Computed values

A (011) slab of Ca₂P₂Se₆ (space group P2₁/c, No. 14) (CaSe termination above Se) was studied in r2SCAN, where its surface energy equals 0.23 J/m^2.
A (010) slab of MoZrSc₂O₈ (space group Cmmm, No. 65) (2 O termination above Sc₂ZrMoO₄) was studied in r2SCAN, where its surface energy equals 0.53 J/m^2.
Within r2SCAN, the (001) surface of FeB-type MnB (space group Pnma) (ending in MnB over MnB) is found to have a local magnetic moment of the topmost Mn atoms of 2.85 μB.
Within HSE06, interstitial H in lutetium pyrogermanate (space group P1̄, No. 2) is found to have an ε(+1/-1) − Ev of 3.81 eV and an Ec − ε(+1/-1) of 1.49 eV.
A (111̄) slab of RhY₂SrO₆ (space group P2₁/c, No. 14) (O termination above Y₂O and O, from the bulk band edges) was studied in r2SCAN, where its EA equals 2.86 eV.
Within r2SCAN, the (20-21) surface of CaPt3Ga2 (space group P6/mmm) (ending in half a plane of Ca over Ga) is found to have an E_vac − EF of 4.18 eV.
Mg replacing Cu adjacent to Na replacing Cu in cuprous oxide (space group Pn3̄m, No. 224) was studied in HSE06 (remark: the host may rearrange around Mg_Cu–Na_Cu(-1)), where its total magnetic moment in charge state -1 equals 0 μB.
Interstitial H in LaSb₃Te₆ (space group P2₁/m, No. 11) was studied in DD-RSH-CAM, where its ε(+1/-1) − Ev equals 0.41 eV and its Ec − ε(+1/-1) equals 0.33 eV.
Within r2SCAN, a (010) slab of Nd₂NCl₃ (space group Pbcn, No. 60) (0.5 Cl (out of NCl) termination above Nd, Cl, NCl₀.₅ (out of NCl) and Cl) is found to have an out-of-plane displacement of outer chlorine atoms (positive away from the slab centre) of -0.20 Å.
Within r2SCAN, a (101) slab of Rh₂NdB₂C (space group I4/mmm, No. 139) (a half layer of Nd termination above Rh) is found to have an out-of-plane displacement of outer neodymium atoms (positive away from the slab centre) of -0.30 Å.
Within r²SCAN+rVV10 with HSE06 band edges, W replacing Sb in CuSbS₃ (space group R3̄, No. 148) (in the growth that favours it most) is found to have a defect formation energy at the valence band maximum (q = +1) of 0.75 eV, a defect formation energy at the valence band maximum (q = 0) of 1.38 eV and a defect formation energy at the valence band maximum (q = -1) of 2.24 eV.
Within r²SCAN+rVV10 with HSE06 band edges, a vacant Sb site in InSbSe (space group Pm, No. 6) (site 1a at 0.2 0 0.39, in the growth that favours it most) is found to have a defect formation energy at the valence band maximum (q = +1) of 1.52 eV, a defect formation energy at the valence band maximum (q = 0) of 1.48 eV and a defect formation energy at the valence band maximum (q = -1) of 2.11 eV.